Computed values

Task: estimate the r2SCAN+rVV10 result for SbAs₃Se₆ [P2₁/m, No. 11].
Answer: compression modulus 27 GPa

Q: What does r2SCAN give for a (100) slab of rock-salt ScS?
A: The r²SCAN adsorption energy of H is 0.03 eV.

Q: What does r2SCAN give for Y₃Te₂ [R3̄m, No. 166]?
A: The surface energy γ of the lowest-energy face in its most stable termination is 0.46 J m⁻² and the WF of the most easily formed facet in its most stable termination is 3.21 eV.

Task: estimate the r2SCAN result for Ba5Zn6 [Cmmm].
Answer: G 5 GPa and Young's modulus E 15 GPa

Task: estimate the r2SCAN result for a (010) slab of Ba₇ZnW₈O₃₂ [P1, No. 1].
Answer: specific surface energy 0.33 J m⁻²

Task: estimate the r2SCAN+rVV10 result for Co2NbTe2 [Pnma].
Answer: net spin moment 0.00 Bohr magnetons per atom

Q: What does r2SCAN give for Zr5C4O [R-3m]?
A: The net spin moment is 0.00 Bohr magnetons per atom.

Task: estimate the r2SCAN result for the (100) surface of HgIn2O4 [Fd-3m].
Answer: specific surface energy 0.91 J m⁻²

Q: What does r2SCAN give for Zr₃NbC₄ [C2/m, No. 12]?
A: The ρ is 6.86 g cm⁻³, the ΔE vs. competing phases is -1 meV per atom, the cohesive energy per atom is 7.67 eV per atom and the total density of states (TDOS) at EF is 0.21 per eV per atom.

Q: What does r2SCAN give for a (011) slab of La₃Si [Pnma, No. 62]?
A: The WF is 2.69 eV.

Task: estimate the a calculation of effective masses (r2SCAN on HSE06's structure, without spin-orbit coupling) result for ordered ZnSe₀.₂₅S₀.₇₅ [I4̄2m, No. 121].
Answer: energy separation to the next band at the valence band maximum 0.00 eV

Task: estimate the r2SCAN result for Na2Al2Si3O10 [C2].
Answer: compression modulus 25 GPa